DFT results

We ran r²SCAN on gold bismuth antimonide (Au4BiSb) (Amm2) and found that its states at the Fermi level per eV per atom of its element (Au 5d) is 0.11, its states at the Fermi level per eV per atom of its element (Bi 6s) is 0.022, its states at the Fermi level per eV per atom of its element (Bi 6p) is 0.53, its states at the Fermi level per eV per atom of its element (Sb 5s) is 0.044 and its states at the Fermi level per eV per atom of its element (Sb 5p) is 0.59.

We ran r²SCAN+rVV10 on La6As3P2O (C2/m) and found that its resistivity times mean free path along worst axis is 46.7 ×10⁻¹⁶ Ω m².

When the Ca-Pt-Ga compound CaPtGa4 (Cmcm) is calculated with r²SCAN, the energy of formation is -0.62 eV/atom.

We ran r²SCAN on Ca2Pt4GeSb3 (P-4m2) and found that its unscreened plasma energy of free electrons is 4.61 eV, its least unscreened plasma energy over polarisations is 3.74 eV, its lowest plasmon is 13.86 eV, its plasmonic quality −ε1/ε2 at 633 nm is 0.42, its sunlight absorbed by an opaque piece is 41 % and its daylight through a 10 nm film is 40 %.